LAK gives Cs4Mg2SnSi (Amm2, orthorhombic) a theoretical smallest direct gap of 0.534 eV.
OFR2 gives Nb6PdPt (Pm-3, cubic) a formation energy of -0.30 eV per atom.